Computed values

compound & method & remark & result \\
\hline
Pa-3 SrN2O6(100) on Pnma MoO3(100) & r²SCAN+rVV10 & - & work of separation 0.215 J/m²; shortest distance across 2.57 Å; interface dipole 0.654 eV \\
bilayer with BiOBr on top of PtTe$_{2}$ & HSE06 with r²SCAN's spin-orbit shift & unreliable, as it has next to no gap & calculated lower sheet's gap 0.646 eV; calculated upper sheet's gap 3.08 eV \\
film of tetragonal Ni$_{2}$B (110) on cubic PbS (111) & r²SCAN+rVV10 with HSE06 band edges & this method failed a lab check: a barrier's change between two metals on one substrate & hole barrier 0.666 eV \\
Zr/a-ZrO$_{2}$ interface & r²SCAN with HSE06 band edges & a learned potential made the glass; doubtful & hole barrier 4.25 eV \\